Calculated properties

According to HSE06 ΔSCF on r²SCAN+rVV10 geometries, an N atom (in C10H31N5Ta, which has no bond to the surface; bonded to H, 2 C and Ta; donating an H bond to O) of reacted Ta(NMe2)5 (turned into C10H31N5Ta (with H from the slab, with no bond to the surface)) on (0001) face of beta-Si3N4 bearing 6.0 OH and 6.0 NH species per square nanometre (at a coverage of 0.67/nm²) (remark: its lab check passed, but had no case like this; the surface is metastable, as it has a lower form; other products may be lower) has a binding energy E_b of the nitrogen 1s level with respect to the vacuum level of the surface without adsorbates (calibrated to one measured line) of 405.26 eV and a binding energy offset of the nitrogen 1s photoemission peak from the substrate's own peak of 2.36 eV.